First-principles data

1. Na$_{6}$SbBi (P$\bar{6}$m2), (11$\bar{2}$0) surface, 5.4 Å film: PBEsol calculated lowest direct band-gap energy E$_{dir}$ 0.375 eV
2. wurtzite SiC, (10$\bar{1}$0) surface, 13.3 Å film, hydrogen-capped: r2SCAN ionization potential (IP) 5.11 eV
3. Zr2CS MAX phase (P63/mmc), Hf substituting for Zr, 25% Hf: r2SCAN electronic DOS in a window of about ±0.4 eV centered on the Fermi energy 0.225 states/eV per atom
4. zinc-blende Si$_{0.5}$Ge$_{0.5}$, (110) surface, 3.9 Å film, hydrogen-capped: PBEsol calculated lowest direct band-gap energy E$_{dir}$ 2.086 eV
5. Ni3Sn (Pmmn), (100) surface, 6.4 Å film: r2SCAN (remark: doubtful) electronic DOS in a window of about ±0.2 eV centered on the Fermi energy 1.154 states/eV per atom
6. Al$_{6}$NP$_{2}$As$_{3}$ (Cm): GFN1-xTB (tight binding) cell volume per atom 19.8 A^3/atom
7. CsGaS$_{2}$-mC16, (001) surface, 13.8 Å film: PBEsol+D3 (remark: doubtful: it includes the strain energy of another functional's geometry) γ$_{surf}$ 0.55 J/m^2
8. SiSn (P3m1), Ge substituting for Si (next to 4 Si), 1 in 12: LDA electronic DOS in a window of about ±0.4 eV centered on the Fermi energy 0.160 states/eV per atom
9. fcc Ru, neutral monovacancy ($\mathrm{V_{Ru}}$), 27-atom cell, from the pure elements: PBE formation enthalpy 2.50 eV
10. CuAl4 (Immm), (110) surface, 9.0 Å film: PW91 (remark: doubtful: it includes the strain energy of another functional's geometry) γ$_{surf}$ 0.73 J/m^2
11. WNbO$_{4}$ (tungsten niobium oxide) (P$\bar{6}$m2), Sb on the Nb site ($\mathrm{Sb_{Nb}}$), 1 in 4: LDA (remark: doubtful: it includes the strain energy of another functional's geometry) energy of substitution 6.57 eV
12. ordered K$_{4}$Sb$_{0.5}$P$_{2.5}$ (Amm2): r²SCAN+D3(BJ) calculated energy gap 0.00 eV
13. wurtzite AlAs (P6$_{3}$mc), (10$\bar{1}$0) surface, 3.5 Å film: PBE electron affinity (EA) 3.24 eV; vs measured: AlAs (F-43m): electron affinity = 3.56 eV
14. ordered GeTe$_{0.75}$S$_{0.25}$, ultrathin sheet: MACE-MPA-0 (machine-learned potential) formation energy -0.09 eV per atom
15. TaSTe (R3m), ultrathin sheet, 1 layer: optB86b-vdW electronic DOS in a window of about ±0.2 eV centered on the Fermi energy 1.006 states/eV per atom
16. LuGaO$_{3}$ (lutetium gallium oxide) (C2/m), neutral O vacancy ($\mathrm{V_{O}}$) (site 2 of 3), 30-atom cell: PBEsol largest displacement of a host atom 0.351 Å
17. InVC$_{2}$ (indium vanadium carbide) (R3m): PBEsol Voigt–Reuss–Hill shear modulus 46.75 GPa, polycrystalline Young's modulus (Hill) 126.9 GPa, elastic constant C$_{11}$ 231.8 GPa, elastic constant C$_{12}$ 129.2 GPa
18. ZnSb2O6 (P42/mnm), (001) surface, 18.7 Å film: PBE+D3(BJ) electron affinity (EA) 6.22 eV
19. pyrite-type CdS2 (Pa-3), Cl substituting for S, 12.5% Cl: PBE0 calculated widest gap in the density of states around E$_{F}$ 1.571 eV, calculated gap between the highest occupied and lowest unoccupied levels 1.187 eV, total magnetic moment per cell 1 μB, maximum local spin moment 0.539 μB
20. In2Ga3AlP6 (P3m1), neutral In-on-P antisite (site 5 of 6), 36-atom cell, from the pure elements: r²SCAN+D3(BJ) (remark: doubtful: it includes the strain energy of another functional's geometry) formation enthalpy 4.05 eV
21. Nb, neutral monovacancy ($\mathrm{V_{Nb}}$), 32-atom cell, from the pure elements: PET-OMAD-S (machine-learned potential) formation enthalpy 2.56 eV; vs measured: Nb (bcc, Im-3m): vacancy formation energy = 2.65 eV
22. Cr$_{4}$SO$_{3}$Br$_{4}$, ultrathin sheet: rev-vdW-DF2 net spin moment 1.00 μB/atom
23. TiSiN$_{2}$O (Cc), (010) surface, 11.6 Å film: PBE calculated lowest direct band-gap energy E$_{dir}$ 1.846 eV
24. ordered AlP$_{0.5}$Sb$_{0.5}$ (P3m1), (11$\bar{2}$0) surface, 18.4 Å film: PBEsol ionization potential (IP) 4.65 eV